Computed values

| Crystal | System | Theory | Remark | QCC C_Q for Zn-67 [MHz] |
|---|---|---|---|---|
| amorphous In-Ga-Zn oxide (In:Ga:Zn = 2:1:3) | Zn atom (bonded to 4 O at 1.90 to 2.08 Å), defect-free, quenched sample 3 | LAK on r2SCAN geometries | such values missed their lab check; a learned potential made the glass; the sign means little, as η is near 1 | 17.7 |